Computed values

| compound | space group | theory | net spin moment [μ_B/atom] |
|---|---|---|---|
| MnCrVO5 (manganese chromium vanadium oxide) | No. 15 | PBE+U | 0.25 |
| cerium hexaboride (CeB6) | No. 221 | DFT-PBE | 0.00 |